[r2SCAN+rVV10] short-circuited NbN(111)/wz-Al0.67Sc0.33N(0001)/NbN(111) heterostructure with each electrode terminated by its Nb plane, 8-cation-layer film, minority cations ordered in zigzag chains, rocksalt NbN electrodes strained to the film lattice, monodomain with sharp interfaces, at the contact where P points toward the electrode (remark: not checked against measurements; the electrode is strained by up to 5.0%): areal density of contacts between nitrogen in the film and niobium in the electrode = 7.2 per nm², shortest N(film)–Nb(electrode) distance = 2.48 Å, mean contact distance between the film's nitrogen and the electrode's niobium atoms = 2.54 Å, areal density of contacts between aluminum in the film and niobium in the electrode = 21.7 per nm², shortest Al(film)–Nb(electrode) distance = 2.79 Å, mean contact distance between the film's aluminum and the electrode's niobium atoms = 2.88 Å
[r2SCAN+rVV10] short-circuited NbN(111)/wz-GaN(0001)/NbN(111) heterostructure with each electrode terminated by its Nb plane, 8 cation planes thick, rock-salt NbN strained to fit the film, single domain, at the interface that the polarization points toward (remark: not checked against measurements; an interface reacted; the film reconstructed here): areal density of contacts between nitrogen in the film and niobium in the electrode = 34.2 per nm², shortest N(film)–Nb(electrode) distance = 2.14 Å, mean contact distance between the film's nitrogen and the electrode's niobium atoms = 2.15 Å